Calculated properties

When tetragonal (P42/nmc) Hf0.5Zr0.5O2:Sc,H with Sc at a cation-site fraction of 6.25% and H at an anion-site fraction of 3.12% (cell and ions relaxed to zero stress, single Hf15Zr15Sc2O62H2 SQS cell) is calculated with r2SCAN+rVV10 (remark: this method missed its lab check), the mean static permittivity (at fixed strain) is 54.5, the lowest principal static permittivity (at fixed strain) is 18.2, the middle principal static permittivity (at fixed strain) is 71.2 and the highest principal static permittivity (at fixed strain) is 74.1.

When monolayer boron phosphide on a polar monolayer of α-In2Se3-type Ga2S3 (2×2 on √3×√3 cells, rotated by 30°, the polar layer strained to fit, the polar layer's dipole away from boron phosphide, which lies on its sixfold side) is calculated with HSE06-D3(BJ) on r2SCAN+rVV10 geometries (remark: not checked against measurements), the electrostatic potential step (vacuum above minus below) is -1.419 V.

We ran RPBE//r2SCAN+rVV10 on the etch step (*O)SiF3 + Cl2(g) → *OCl + SiClF3(g) (Cl2 breaking the last Si-O back bond; once the site has reacted with 2 HF) on amorphous SiO2 with 4.1 F per nm² (at a site where one Si atom starts bonded to F at 1.56, F at 1.57, F at 1.57, O at 1.60 Å, 1.45 nm² cell) (remark: not checked against measurements; one patch of a glass that a learned potential made; one site of one small amorphous model; the surface is metastable, as it has a lower form) and found that its adsorption energy before reaction (negative if bound) is 0.23 eV, its reaction energy (from the separated reactants to the separated products) is 1.26 eV, its reaction energy (from the separated reactants to the separated products, at the best site found) is 0.94 eV and its reaction energy (from the separated reactants to the adsorbed products, before desorption) is 1.63 eV.

When Mn replacing Ni at a (011) twin boundary in NiSi (MnP-type) (solute concentration per unit boundary area: 3.01 nm⁻²) is calculated with PBEsol + Landauer transport (remark: the same calculation in r2SCAN missed its lab check on pure metals' clean boundaries; the functionals differ widely on the added resistance; what a magnetic solute adds depends strongly on the functional; the functionals differ on the solute's moment; may not be converged), the specific resistance of one spin channel alone (spin up) is 4.56 fΩ m² and the specific resistance of one spin channel alone (spin down) is 4.67 fΩ m².

When an O atom (bonded to 3 In at 2.10 to 2.14 Å) in a-InGaO (In:Ga = 1:1) (defect-free quenched configuration #7) is calculated with LAK on r2SCAN geometries (remark: such values missed their lab check; a learned potential made the glass), the quadrupole coupling C_Q of ¹⁷O is 4.89 MHz.

We ran r2SCAN+rVV10 on rev-vdW-DF2 geometries on an ordered monolayer of the thiol C10H5F17S (R-SH → RS* + ½ H2, R = 1H,1H,2H,2H-perfluorodecyl) on unmodified iridium (111) (1-molecule cell, 2.24 molecules/nm²) (remark: not checked against measurements) and found that its work function of the uncoated surface is 5.64 eV.

When the etch step (*Ge)2(*GeH)Ge(OH) + HF(g) → (*Ge)2GeF(OH) + *GeH2 (HF breaking the Ge-Ge dimer bond) on Ge(100)-(2×1) saturated with coadsorbed OH and H (one of each per dimer, OH in a same-side arrangement along the row) (reacting Ge with initial Ge–O 1.80 Å and Ge–Ge 2.44, 2.45, 2.51 Å, 2.51 Å bond cleaved, 1.28 nm² supercell) is calculated with transition-state theory on r2SCAN+rVV10 (remark: this method missed its lab check on barriers), the log10 of the rate of crossing the barrier in s⁻¹ (from the gas at 1 Torr, per free site, 250 °C) is -5.5, the log10 of the rate of crossing the barrier in s⁻¹ (from the gas at 1 Torr, per free site, 600 °C) is -1.9, the log10 of the rate constant of crossing the barrier in s⁻¹ (from the adsorbed state, 25 °C) is -15.0, the log10 of the rate constant of crossing the barrier in s⁻¹ (from the adsorbed state, 250 °C) is -2.7 and the log10 of the rate constant of crossing the barrier in s⁻¹ (from the adsorbed state, 600 °C) is 3.9.

We ran rev-vdW-DF2 on an ordered monolayer of the thiol C10H5F17S (R-SH → RS* + H*, R = 1H,1H,2H,2H-perfluorodecyl, H* on a surface anion) on bare (10-10) surface of GaN (2-molecule cell, 2.43 molecules/nm²) (remark: this kind of calculation missed its lab check; such tilts were far too large) and found that its mean tilt of the tails from the surface normal is 53.5 degrees.

We ran rev-vdW-DF2 on SiH2I2 on Co/Si-terminated CoSi(100) in the presence of preadsorbed chlorine (8.5 × 10¹⁴ atoms/cm²) (in-plane cell area 1.17 nm²) (remark: the surface itself rearranges; it may split as it lands) and found that its net Bader charge on the adsorbate is 0.04 e, its work function change on adsorption is -0.08 eV and its highest harmonic wavenumber of the adsorbate is 2198 cm-1.

We ran rev-vdW-DF2 on CH3CH2O on the (0001) surface of ruthenium precovered with 2.0 CH2CHCHCH2 species per nm² (in-plane cell area 1.02 nm²) and found that its shortest bond from adsorbate O to surface Ru is 2.18 Å, its longest C-H bond length within the adsorbate is 1.11 Å, its C-C bond length within the adsorbate is 1.52 Å and its C-O bond length within the adsorbate is 1.43 Å.

We ran DFT-PBEsol on the band of the C-C stretch of CH2 bonded to C and Ru (mixed with the umbrella of CH3 bonded to C; scissor of CH2 bonded to C and Ru; the higher in wavenumber of 2 such; one mode per cell) at the reacting site after the step Ru(dmbd)(CO)3 → Ru(dmbd)(CO)2* + CO (dmbd = 2,3-dimethylbutadiene) on β-phase Si3N4 (0001) surface with areal densities of 6.0 NH2/nm² and 6.0 NH/nm² (in-plane cell area of 1.5 nm²) (remark: the product may have lower forms) and found that its mean length of the stretching bonds is 1.446 Å.

When a substitutional Na impurity in diamond (carbon) (μ_tot(q = +1) = 2 μB, μ_tot(q = 0) = 3 μB, q = +1 in a metastable atomic configuration) is calculated with DFT (r2SCAN) (remark: may be a broken-symmetry spin state), the mass-weighted displacement ΔQ between the charge states (+1/0) is 0.24 amu^½ Å and the largest displacement of an atom between the charge states (+1/0) is 0.03 Å.

We ran DFT (LDA) on Ga/Lu co-doped rocksalt AlN with 8.33% Ga and 8.33% Lu on the cation sites (cell and ions relaxed to zero stress, single Al40Ga4Lu4N48 SQS cell) (remark: not checked against measurements) and found that its lattice constant a is 4.102 Å.

When interstitial hydrogen near the interface of a HfO2 layer on Ga-terminated GaAs(001) (2.5 Å into the GaAs from interface 2, the lower cation-terminated (001) face of GaAs against HfO2, bonded to 1 As at charge +1, bonded to 1 Ga at charge -1, Fermi level at the VBM of GaAs, against H2 molecules) is calculated with HISS (remark: one site in one model; its depth differs with its charge; not checked against measurements), the formation energy (charge -1) is 2.63 eV.

We ran HSE06 on r2SCAN geometries on Mn on B's site at the P core of the 30° Shockley partial in BP (F-43m) (Burgers vector 1/6⟨112⟩, line along ⟨110⟩, glide plane (111), core structure: glide set, with its core atoms paired along the line, one defect per 12.8 Å of line) (remark: the same calculation in r2SCAN missed its lab check in Si) and found that its binding energy to the dislocation (positive if they attract, Fermi level 0.16 eV above the valence band) is 1.86 eV and its binding energy to the dislocation (positive if they attract, Fermi level 1.68 eV above the valence band) is 2.26 eV.

When the reaction InMe3 → InMe2* + Me* (dissociative adsorption) on clean monoclinic ZrO2(-111) (in-plane supercell area of 1.33 nm²) is calculated with RPBE//r2SCAN+rVV10 (remark: r2SCAN+rVV10 missed its lab check on barriers; the saddle may be that of another motion), the activation barrier (from the adsorbed state) is 0.20 eV, the transition-state energy (relative to the separated reactants) is 0.20 eV and the reverse barrier is 0.03 eV.

When a surface Hf atom (bonded to 4 F and O, and to 2 N of the adsorbate; 0.4 Å above the adsorbate-free surface's top heavy atom) beside intact adsorbed Ta(NMe2)5 on fluorinated monoclinic HfO2(-111) surface (18.3 F/nm²) (surface concentration Γ = 0.76 nm⁻²) is calculated with r2SCAN ΔSCF on r2SCAN+rVV10 geometries (remark: its lab check passed, but had no case like this; the surface is metastable, as it has a lower form; its calibration, in a metal, may not carry over; a bond of the surface opens; less sure for a transition metal in a compound), the core-level Hf 4f7/2 binding energy (from the vacuum level of the adsorbate-free surface, calibrated to one measured line) is 24.55 eV.

We ran ωB97M-V//r2SCAN+rVV10 on the ligand transfer F* + SnCl4 → Cl* + SnFCl3, which hands Cl to a top Al atom (originally bonded to 3 O and 3 F) on fluorinated α-Al2O3 (0001) surface with an F coverage of 15.3 nm⁻² (surface area of 1.37 nm² per cell) (remark: r2SCAN+rVV10 missed its lab check on barriers; a lower path may exist; a surface atom is also pulled from its site) and found that its activation barrier (from the adsorbed state) is 2.69 eV, its transition-state energy (relative to the separated reactants) is 2.30 eV and its reverse barrier (from an intermediate) is 0.24 eV.

When Br-doped Σ3 (112)[1-10] symmetric tilt grain boundary in bcc Mo (0.73 nm² per solute atom) is calculated with DFT (r2SCAN) (remark: not checked against measurements), the free-surface segregation energy from a substitutional site in bulk Mo (negative if bound) (solute left where the cleavage finds it) is -5.61 eV.

When an O atom (bonded to 1 Ga and 2 Zn; 3.72 Å from the defect) at interstitial H (charge -1; as a hydroxyl; nearest metals Ga at 2.5 Å, Zn at 2.6 Å, Zn at 2.6 Å, Zn at 2.9 Å and Ga at 2.9 Å) in a-InGaZnO (In:Ga:Zn = 1:1:4) is calculated with DFT (r2SCAN) (remark: such values missed their lab check; a learned potential made the glass; it may ionize in a larger cell; metals trap two of the electrons, and in HSE06 such forms are almost never as stable as charge +1), the quadrupole coupling C_Q of ¹⁷O is 4.24 MHz and the field-gradient asymmetry η is 0.44.

When a vanadium-on-Zn substitution in zinc oxide (energetically preferred configuration in each charge state) is calculated with DFT (r2SCAN) (remark: not checked against measurements), the transition level above valence band (+3/+2) is 0.20 eV, the pressure coefficient of the transition level's height above the valence band (+3/+2) is -49 meV/GPa and the pressure coefficient of the transition level's depth below the conduction band (+3/+2) is 60 meV/GPa.

When zirconium diboride (P6/mmm, hexagonal) (structure type AlB2, tensile axis ∥ [0001], other σij = 0) is calculated with RPBE, the true tensile stress (at 1% tensile strain) is 3.65 GPa, the true tensile stress (at 2.5% tensile strain) is 8.89 GPa, the true tensile stress (at 5% tensile strain) is 16.9 GPa, the true tensile stress (at 7.5% tensile strain) is 23.9 GPa, the true tensile stress (at 10% tensile strain) is 29.9 GPa and the true tensile stress (at 12.5% tensile strain) is 34.9 GPa.

We ran hybrid DFT (HSE06) on a Bi-on-La substitution in hexagonal lanthanum oxide (charge +1, spin 1/2, about C3v symmetry, nucleus: La with 7 O at 2.38 to 2.75 Å, 5.32 Å from the atom with the most spin, mean of 3 alike) (remark: this charge is never the stable one; the isotropic part lacks core polarization) and found that its principal ¹³⁹La hyperfine value (smallest in size) is 4.74 MHz, its principal ¹³⁹La hyperfine value (middle in size) is 4.77 MHz and its principal ¹³⁹La hyperfine value (largest in size) is 14.6 MHz.

When an N dangling bond (backed by three Ga) with O in place of the N (charge 0; 1.2 Å into the GaN from the interface at the N face (000-1) of GaN; nearest its centre are O at 0.0 Å, Ga at 1.9 Å and Ga at 1.9 Å) in a stack of Al2O3 on GaN(0001) is calculated with PBEsol on HSE06 geometries (remark: atoms' shifts narrowly missed their lab check; one small model of the interface; the glass has partly ordered), the initial-state O 1s binding-energy shift caused by the defect (one atom 3.7 Å from the defect's centre) is -0.08 eV.

We ran hybrid DFT (HSE06) on the Ti-Y pair (Ti_Al–Y_Al) in aluminum nitride (charge -1, spin 1, about Cs symmetry, nucleus: Y with 5 N at 2.12 to 2.80 Å, part of the defect, 3.11 Å from the atom with the most spin) (remark: hardly checked against measurements for such a metal; the isotropic part lacks core polarization) and found that its principal ⁸⁹Y hyperfine value (smallest in size) is 0.48 MHz, its principal ⁸⁹Y hyperfine value (middle in size) is 1.51 MHz and its principal ⁸⁹Y hyperfine value (largest in size) is 2.06 MHz.

We ran hybrid DFT (HSE06) on an O vacancy near the interface of Al2SiO5 on GaN(0001) (0.8 Å into the amorphous Al2SiO5 from interface 1, the Ga face, (0001), of GaN against Al2SiO5, at a site bonded to 2 Al + 1 Ga) (remark: one site in one model; a lower structure may be missing; this method missed its lab check) and found that its effective correlation energy U (charge +1) is 0.25 eV.

When the reaction Si-H* + Cu(hfac)(vtms) → Si-Cu(vtms)* + Hhfac (ligand exchange on a hydrogen-ended surface; vtms = vinyltrimethylsilane) on Si(100)-(2×1), with one H on each dimer atom (1.18 nm² cell) is calculated with HSE06-D3(BJ)//r2SCAN+rVV10 with a ωB97M-V cluster correction (remark: not checked against measurements), the overall barrier (largest rise from any state to a later one, desorption included) is 1.39 eV.

When the Ga-Ga pair (Ga_In–Ga_In) in bixbyite indium oxide (charge +1, spin 1/2, on the In site with 6 O at a mean 2.18 Å and the In site with 6 O at a mean 2.19 Å, about C1 symmetry, nucleus: Ga with 6 O at 1.97 to 2.09 Å, part of the defect, 2.08 Å from the atom with the most spin) is calculated with hybrid DFT (HSE06), the quadrupole coupling eQVzz/h of ⁶⁹Ga is 13.3 MHz, the field-gradient asymmetry η is 0.27, the net spin on the atom (in its Voronoi cell) is -0.008 electrons, the net s spin on the atom (in its PAW sphere) is -0.003 electrons, the net p spin on the atom (in its PAW sphere) is -0.006 electrons and the net d spin on the atom (in its PAW sphere) is -0.001 electrons.

We ran DFT (r2SCAN) on brittle cleavage parallel to the (001) crystallographic plane of bismuth oxyselenide (I4/mmm, tetragonal) (anti-ThCr2Si2-type structure, cut between atomic planes 1.81 Å apart, with Se outermost on one side and Bi on the other) (remark: may depend on the slab's thickness) and found that its largest atomic magnetic moment (rigidly separated, far apart) is 0.52 μB.

When an extra Ru atom in amorphous ZrSiO4 (charge 0, mean over cells' lowest sites) is calculated with DFT (r2SCAN) (remark: not checked against measurements; a learned potential made the glass), the solution energy (against bulk Ru) is 3.20 eV and the solution energy (against a free Ru atom) is -3.07 eV.

We ran HISS on Hf on Si's site near the interface of orthorhombic Hf0.5Zr0.5O2(100) on amorphous SiO2 (1.0 Å into the amorphous SiO2 from interface 2, at a site bonded to 5 O) (remark: one site in one model; a metastable level in HSE06; involves a charge at which the stack's own anions bond to each other; the same calculation in HSE06 missed its lab check) and found that its transition level above valence band of orthorhombic Hf0.5Zr0.5O2 (+2/+1) is 2.60 eV.

When perovskite BaZrO3 with 2 In for Zr and 1 O vacancy in 8 formula units (lowest arrangement found, stress-free, space group Pmm2) is calculated with r2SCAN+rVV10 (remark: not checked against measurements; its symmetry isn't settled), the share of O in the valence band edge is 0.90, the share of In in the valence band edge is 0.08, the share of In in the conduction band edge is 0.40, the share of O in the conduction band edge is 0.38, the share of Zr in the conduction band edge is 0.14 and the share of Ba in the conduction band edge is 0.08.